compound & symmetry & case & functional & energy relative to the unstrained cell [meV/atom] & mean in-plane stress, positive in tension [GPa] \\
\hline
trigonal LaHfNbO₆ & #163 & +0.5% biaxial strain in the (0001) plane & r²SCAN-L & 0.601 & 1.438 \\
orthorhombic Cu₂CdGeS₂Se₂ & #42 & -2.4% biaxial strain in the (001) plane & PBEsol & 6.301 & -2.043 \\